Q: What does r2SCAN+rVV10 give for the reaction O-H* + MnCp2 → O-Mn(C5H5)* + CpH (first ligand exchange) on hydroxylated α-Al2O3 substrate, (0001) face, bridging OH site density 15.3 nm⁻² (surface cell area 1.37 nm²) (remark: the saddle covers only a later part of the step)?
A: The transition-state interatomic distance of the H–C bond made in the reaction is 1.28 Å, the transition-state interatomic distance of the Mn–O bond made in the reaction is 2.08 Å, the TS bond length of the O–H bond that is cleaved is 1.42 Å, the TS bond length r(Mn–C), shortest of 5 bonds broken in the reaction is 4.20 Å, the TS bond length r(Mn–C), longest of 5 bonds broken in the reaction is 6.39 Å and the lower bound on ν‡ (imaginary mode, absolute value) is 594 1/cm.